DFT results

We ran r2SCAN+rVV10 on FrCmTe2 (P63/mmc, #194) and found that its effective hole mass parallel to the ab plane is 0.52 m_0. We ran r²SCAN on BaAuSn4 (Cmcm, #63) and found that its ρλ along the worst axis is 48.0 ×10⁻¹⁶ Ω m².